Calculated properties

[r2SCAN+rVV10] a 4-atom W cluster on bare monoclinic HfO2(-111), lowest form found, unreacted with the surface (remark: this method missed its lab check; rests on an intact structure that is metastable against reacting with the surface): cluster binding energy per atom vs. separated adatoms on the surface (positive = bound) = 2.84 eV, energy to remove one atom from the cluster as an isolated adatom = 4.34 eV, energy required to break up into separate 2- and 2-atom clusters on the surface = 5.08 eV
[RPBE] Rh(111)-supported Au2 cluster, lowest form found, unreacted with the surface (remark: the same calculation in r2SCAN+rVV10 missed its lab check): cluster binding energy per atom vs. separated adatoms on the surface (positive = bound) = 0.03 eV, energy to remove one atom from the cluster as an isolated adatom = 0.07 eV, energy per metal atom referenced to the bulk phase of the metal = -0.02 eV, mean adsorption energy per atom relative to free atoms (positive = exothermic) = 2.48 eV